the study of a defect in DD-RSH-CAM (with r²SCAN+rVV10's lattice and size correction) predicts that H in an interstitial position in SrBiMgSbO6 [R3] has a formation energy of interstitial H⁺ at the valence-band top, from H2 gas, by DD-RSH-CAM of -2.21 eV.